Compound; Space group; Case; Functional; Result
Ca₂CuGa₃; Cm, monoclinic; -; r2SCAN meta-GGA; "imaginary part of the interband dielectric function at 0.5 eV 23; imaginary part of the interband dielectric function at 0.75 eV 29; imaginary part of the interband dielectric function at 1 eV 29; imaginary part of the interband dielectric function at 1.25 eV 22; imaginary part of the interband dielectric function at 1.5 eV 20; imaginary part of the interband dielectric function at 2 eV 22"
K₃O₈OsTl₃; C2/m, monoclinic; -; r2SCAN meta-GGA; electron effective mass 1.80 mₑ
tribarium tungstate; C2/m, monoclinic; -; GW (G₀W₀@r2SCAN); theoretical electronic band gap 4.38 eV
HfRuSi; Ima2, orthorhombic; 99Ru Mössbauer resonance; r2SCAN meta-GGA; mean isomer shift δ with respect to metallic ruthenium -0.24 mm/s